Calculated properties

TASK run on ferrocene (C₁₀H₁₀Fe) in #14, at 3 GPa finished: calculated minimum direct band gap = 3.295 eV
RS-DDH run on KCN in R3m, at 20 GPa finished: calculated minimum direct band gap = 8.289 eV